[PBEsol on rescaled r2SCAN geometries] hexagonal Ti2AlN (space group P6_3/mmc), B bound to the Al vacancy, B with 6 Al and 6 Ti neighbors, incl. Al vacancy formation, μ_B from B2H6 with H2 as product, μ_Al from pure Al (remark: not checked against measurements): dissolution energy neglecting zero-point vibrations = 2.28 eV, E_sol incl. r2SCAN ZPE = 1.88 eV
[PBEsol on rescaled r2SCAN geometries] trigonal niobium subnitride (space group P-31m), F in an interstitial position, most stable configuration, F chemical potential from HF (reactant) and H2 (product) (remark: not checked against measurements): dissolution energy neglecting zero-point vibrations = 2.40 eV, E_sol incl. r2SCAN ZPE = 2.37 eV
[optB86b-vdW on r2SCAN geometries] hexagonal pentatitanium trisilicide (space group P6_3/mcm), Bi replacing Ti, energetically preferred site among the inequivalent ones (remark: not checked against measurements): Bi impurity formation energy, referenced to bulk Bi and bulk Ti = 3.28 eV
[PBEsol on r2SCAN geometries] an extra W atom in hydrogenated amorphous silicon carbonitride (SiCN:H) with 39% H, charge 0, mean over cells' lowest sites (remark: not checked against measurements; the glass is a bond-switching model; the glass settled further in some cells): insertion energy relative to bulk W = 3.18 eV, solution energy relative to a free W atom = -5.96 eV
[r2SCAN+rVV10 on r2SCAN geometries] iridium interstitial in amorphous hydrogenated silicon, 10 at.% hydrogen, charge state +1, EF at midgap, averaged over the lowest-energy site of each cell (remark: not checked against measurements; a learned potential made the glass; the glass settled further in some cells): insertion energy relative to bulk Ir = -0.82 eV, solution energy relative to a free Ir atom = -8.39 eV
[r²SCAN] cubic tungsten mononitride (space group Pm-3m), Ta replacing W (remark: not checked against measurements): Ta impurity formation energy, referenced to bulk Ta and bulk W = -1.09 eV
[r2SCAN+rVV10 on rescaled r2SCAN geometries] hexagonal tantalum disilicide (space group P6_222), H bound to the Ta vacancy, H with 2 Si and 1 Ta neighbors, including Ta vacancy formation, chemical potentials from gaseous H2 for H and the pure element for Ta (remark: not checked against measurements): dissolution energy neglecting zero-point vibrations = 3.86 eV, E_sol incl. r2SCAN ZPE = 3.90 eV
[optB86b-vdW on r2SCAN geometries] trigonal tungsten hemicarbide (space group P-31m), Be in an interstitial position (remark: not checked against measurements): heat of solution of Be from bulk beryllium = 1.59 eV
[RPBE on r2SCAN geometries] orthorhombic iridium monosilicide (space group Pnma), Li replacing Ir (remark: not checked against measurements): Li impurity formation energy, referenced to bulk Li and bulk Ir = 0.42 eV
[RPBE on r2SCAN geometries] Ru2Al3 (space group I4/mmm), Ge on Ru's site, rich limits set by the pure elements or spontaneous vacancies, ignoring other compounds (remark: not checked against measurements): dissolution energy of Ge from bulk Ge (Ru-rich) = 2.29 eV, dissolution energy of Ge from bulk Ge (Al-rich) = 0.61 eV
[r2SCAN+rVV10 on r2SCAN geometries] interstitially incorporated Co in amorphous Hf2Si2O5N2, charge state +2, EF at midgap, averaged over the lowest-energy site of each cell (remark: not checked against measurements; a learned potential made the glass): insertion energy relative to bulk Co = 1.15 eV, solution energy relative to a free Co atom = -3.75 eV
[RPBE on r2SCAN geometries] cubic columbium carbide (space group Fm-3m), La replacing Nb (remark: not checked against measurements; the ideal crystal is unstable in this method; may not be converged with the cell's size): La impurity formation energy, referenced to bulk La and bulk Nb = 3.88 eV
[optB86b-vdW on r2SCAN geometries] PtAl2 (space group Fm-3m), Re on Al's site (remark: not checked against measurements): Re impurity formation energy, referenced to bulk Re and bulk Al = 2.86 eV
[r²SCAN] hexagonal niobium disilicide (space group P6_222), Cd replacing Si (remark: not checked against measurements): Cd impurity formation energy, referenced to bulk Cd and bulk Si = 2.18 eV
[optB86b-vdW on r2SCAN geometries] cubic nickel disilicide (space group Fm-3m), Ti replacing Si, element-rich limits at μi = μi(pure element) or where a vacancy formation energy reaches zero, other compounds neglected (remark: not checked against measurements): dissolution energy of Ti from bulk Ti (Ni-rich) = -1.11 eV, dissolution energy of Ti from bulk Ti (Si-rich) = -0.62 eV
[PBEsol on rescaled r2SCAN geometries] Ti2AlC (space group P63/mmc), N trapped at a vacancy of C, N next to 6 Ti, including the vacancy's formation, N taken from NH3 with release of H2, removed C referred to the pure element (remark: not checked against measurements): dissolution energy neglecting zero-point vibrations = -1.09 eV, E_sol incl. r2SCAN ZPE = -1.50 eV
[HSE06 on r2SCAN geometries] an extra Ag atom in porous organosilicate glass (SiCOH) with two methyl groups to three Si, charge -1, Fermi level at mid-gap, mean over cells' lowest sites (remark: not checked against measurements; the glass is a bond-switching model): solution energy relative to a free Ag atom = 2.04 eV
[PBEsol on r2SCAN geometries] orthorhombic titanium monosilicide (space group Pnma), Mn in an interstitial position (remark: not checked against measurements): heat of solution of Mn from bulk manganese = 2.70 eV
[PBEsol on r2SCAN geometries] Mo3Al (space group Pm-3n), Be on Al's site, rich limits set by the pure elements or spontaneous vacancies, ignoring other compounds (remark: not checked against measurements): dissolution energy of Be from bulk Be (Mo-rich) = -0.12 eV, dissolution energy of Be from bulk Be (Al-rich) = 0.84 eV
[optB86b-vdW on r2SCAN geometries] cubic ScAl (space group Pm-3m), K replacing Sc (remark: not checked against measurements; may not be converged with the cell's size): K impurity formation energy, referenced to bulk K and bulk Sc = 2.82 eV
[PBEsol on rescaled r2SCAN geometries] V (space group Im-3m), interstitial F, most stable site, F next to 6 V, F taken from F2 gas (remark: not checked against measurements; run without spin, though r2SCAN would give the crystal moments): dissolution energy neglecting zero-point vibrations = -2.04 eV, E_sol incl. r2SCAN ZPE = -2.01 eV
[PBEsol on r2SCAN geometries] an extra B atom in amorphous Ru72B28, relaxed from the largest voids, mean over sites (remark: not checked against measurements; a learned potential made the glass): insertion energy relative to bulk B = -0.81 eV, E_sol(TS) of the lowest-barrier hop, ref. bulk B = 0.31 eV
[r²SCAN] an extra Sn atom in organosilicate glass (SiCOH) with one methyl group to three Si, charge +1, Fermi level at mid-gap, mean over cells' lowest sites (remark: not checked against measurements; the glass is a bond-switching model): insertion energy relative to bulk Sn = 2.47 eV, solution energy relative to a free Sn atom = -0.66 eV
[RPBE on r2SCAN geometries] TiAl3 (space group I4/mmm), Cd on Ti's site, rich limits set by the pure elements or spontaneous vacancies, ignoring other compounds (remark: not checked against measurements): dissolution energy of Cd from bulk Cd (Ti-rich) = 2.71 eV, dissolution energy of Cd from bulk Cd (Al-rich) = 1.16 eV
[r²SCAN] trigonal divanadium nitride (space group P-31m), Pd replacing vanadium, element-rich limits at μi = μi(pure element) or where a vacancy formation energy reaches zero, other compounds neglected (remark: not checked against measurements): dissolution energy of Pd from bulk Pd (V-rich) = 3.02 eV, dissolution energy of Pd from bulk Pd (N-rich) = 1.37 eV
[optB86b-vdW on r2SCAN geometries] Pd2Si (space group P-62m), La on Pd's site, the lowest of the inequivalent sites (remark: not checked against measurements): La impurity formation energy, referenced to bulk La and bulk Pd = 0.30 eV
[r²SCAN] RhAl (space group Pm-3m), Mo on Rh's site (remark: not checked against measurements): Mo impurity formation energy, referenced to bulk Mo and bulk Rh = 2.25 eV
[HSE06 on r2SCAN geometries] an extra W atom in hydrogenated amorphous carbon (a-C:H) with 36% H, charge +2, Fermi level at mid-gap, mean over cells' lowest sites (remark: not checked against measurements; the glass is a bond-switching model; an electronic state is unsure; the glass settled further in some cells): solution energy relative to a free W atom = -0.96 eV
[PBEsol on r2SCAN geometries] cubic zirconium(IV) carbide (space group Fm-3m), Li replacing Zr, element-rich limits at μi = μi(pure element) or where a vacancy formation energy reaches zero, other compounds neglected (remark: not checked against measurements): dissolution energy of Li from bulk Li (Zr-rich) = 5.41 eV, dissolution energy of Li from bulk Li (C-rich) = 4.44 eV
[r²SCAN] cubic cobalt monosilicide (space group P2_13), P bound to the Co vacancy, P coordination: 6 Co + 4 Si, one Si shifted from Si site to Co site, includes vacancy creation, P source: PH3 (H2 evolved), reference for removed Co: pure element (remark: not checked against measurements): dissolution energy neglecting zero-point vibrations = 3.80 eV, solution energy E_sol including zero-point energy = 3.62 eV
[optB86b-vdW on r2SCAN geometries] orthorhombic zirconium disilicide (space group Cmcm), Ga replacing Si, energetically preferred site among the inequivalent ones (remark: not checked against measurements): Ga impurity formation energy, referenced to bulk Ga and bulk Si = -0.08 eV
[r²SCAN] orthorhombic rhodium monosilicide (space group Pnma), Be replacing Rh (remark: not checked against measurements): Be impurity formation energy, referenced to bulk Be and bulk Rh = 2.29 eV